aqueous Si(OH)2-O in the ring Si(OH)2O(Si(OH)2O)2, before any attack on the bond shown by the dash by ωB97M-V/SMD//B3LYP-D4 => Si-O Wiberg bond order (bond to the leaving group) 0.70, intrinsic atomic orbital charge on the central Si 1.97 e, intrinsic atomic orbital charge on the leaving O -1.02 e, HOMO energy -11.566 eV, LUMO energy (may be a diffuse state) 0.391 eV